DFT results

When an O-site vacancy adjacent to an interstitial H atom in corundum (Al2O3) (charge 0, spin 1/2, about C1 symmetry, nucleus: O with 4 Al at 1.80 to 2.02 Å, 2.02 Å from the atom with the most spin) is calculated with HSE (remark: this charge is never the stable one), the Np↑ − Np↓ in the atom's PAW sphere is 0.049 electrons.
We ran HSE on Cu on the Si site in low quartz (SiO2) (charge +1, spin 2, about C2 symmetry, nucleus: O with 2 Si at 1.59 to 1.63 Å, 4.29 Å from the atom with the most spin, mean of 2 alike) (remark: a lower, rearranged state exists) and found that its Np↑ − Np↓ in the atom's PAW sphere is 0.048 electrons.